First-principles data

Na-doped CuGaO2 (10^16 cm⁻³) grown at 1100 °C with an anion share of 1 and a Cu share of 1
functional: our DFT code (r²SCAN)
log10 of the holes per cm³: 20.16
log10 of the compensating charge per cm³: 16.17
log10 of the solubility per cm³: 20.49
supersaturation: -1.24 eV

GaAs doped to 10^20.7 cm⁻³ with zinc and grown at 900 °C with the anion chemical potential a fraction 0.6 of the way from the anion-poor to the anion-rich limit
functional: VASP (PBEsol)
log10 of the holes per cm³: 20.70
log10 of the solubility per cm³: 20.81
supersaturation: -0.0789 eV

5% MoS2-alloyed WS2:Nb (N_Nb = 10^20.46 cm⁻³, T_growth = 960 °C, anion share = 0.85)
functional: HSE06 defect energies with mass action
log10 of the holes per cm³: 20.46
supersaturation: -0.0782 eV

GaSb doped to 10^20.05 cm⁻³ with cadmium and grown at 700 °C with the anion chemical potential a fraction 0.9 of the way from the anion-poor to the anion-rich limit
functional: VASP (PBEsol with hybrid band edges)
log10 of the holes per cm³: 20.05
acceptor level: 0.0118 eV
log10 of the solubility per cm³: 20.02
supersaturation: 0.0168 eV

GaAs, doped with 10^18.5 cm⁻³ Be, grown at 1000 °C with anion share 0.57 and 10^−1 bar of hydrogen, annealed at 550 °C
functional: VASP (PBEsol with hybrid band edges)
log10 of the holes per cm³: 18.50
log10 of the compensating charge per cm³: 15.99
supersaturation: -0.971 eV

AlSb with 10% AlAs, doped with 10^19.78 cm⁻³ Si and 10^19.5 cm⁻³ Te, grown at 900 °C with anion share 0
functional: VASP (PBEsol)
log10 of the holes per cm³: 19.45
log10 of the solubility per cm³: 19.94
supersaturation: -0.0938 eV

Ge, doped with 10^20.41 cm⁻³ Ga and 10^20 cm⁻³ Sn, grown at 750 °C
functional: our DFT code (r²SCAN)
log10 of the holes per cm³: 20.41
log10 of the solubility per cm³: 20.85
supersaturation: -0.298 eV

GaP doped to 10^17 cm⁻³ with beryllium and grown at 900 °C with the anion chemical potential a fraction 0.5 of the way from the anion-poor to the anion-rich limit
functional: our DFT code (r²SCAN)
log10 of the holes per cm³: 16.98
acceptor level: 0.0392 eV
supersaturation: -1.34 eV

C-doped GaP (10^17 cm⁻³) grown at 900 °C with an anion share of 0
functional: VASP (PBEsol with hybrid band edges)
log10 of the holes per cm³: 16.98
acceptor level: 0.0392 eV
log10 of the compensating charge per cm³: 12.58
supersaturation: 0.393 eV

Ge, doped with 10^20.33 cm⁻³ Ga, grown at 900 °C
functional: VASP (PBEsol with hybrid band edges)
log10 of the holes per cm³: 20.33
acceptor level: 0.00817 eV

4H-SiC crystal grown at 1750 °C (anion share 0.8) with Al incorporated at 10^19.65 cm⁻³
functional: HSE06 defect energies in mass action
log10 of the holes per cm³: 18.48
log10 of the compensating charge per cm³: 16.33
supersaturation: -0.0274 eV

InP, doped with 10^17.1 cm⁻³ Zn, grown at 620 °C with anion share 1
functional: our DFT code (r²SCAN)
log10 of the holes per cm³: 17.08
acceptor level: 0.0331 eV
log10 of the compensating charge per cm³: 12.89
log10 of the solubility per cm³: 17.94
supersaturation: -0.236 eV